Calculated properties

Calculations on tetragonal Ti2Ag2Cu2AlGa (space group P-4m2) with TM (remark: doubtful: it includes the strain energy of another functional's geometry) yield an excess enthalpy over a mechanical mixture of F-43m TiAgCuAl and F-43m TiAgCuGa of -2.228 meV atom⁻¹.